Simulation summary

AuAg$_5$CuPd [Fmm2]
functional: EAM (force field)
enthalpy of mixing ΔH$_{mix}$ from the I4/mmm end members PdCuAu$_6$ and PdCuAg$_6$: 16.55 meV/atom

Au$_3$Ag$_3$CuPd [C2]
functional: MS1
remark: doubtful: it includes the strain energy of another functional's geometry
enthalpy of mixing ΔH$_{mix}$ from the I4/mmm end members PdCuAu$_6$ and PdCuAg$_6$: -38.63 meV/atom